DFT results

PBEsol (partly with r2SCAN force constants) + T-matrix and Boltzmann transport run on gallium(III) arsenide, fluorine interstitial, q = -1, n_def = 1 × 10²⁰ cm⁻³, no scattering by free carriers (remark: the same calculation in r2SCAN missed its lab check on dopants that give free carriers; the defect's scattering is probably a little low) finished: mean defect-induced phonon scattering rate at 0.5 THz = 0.053 ns⁻¹, mean defect-induced phonon scattering rate at 1 THz = 5.9 ns⁻¹, mean defect-induced phonon scattering rate at 1.5 THz = 21 ns⁻¹, mean defect-induced phonon scattering rate at 2 THz = 46 ns⁻¹, mean defect-induced phonon scattering rate at 3 THz = 30 ns⁻¹, mean defect-induced phonon scattering rate at 4 THz = 12 ns⁻¹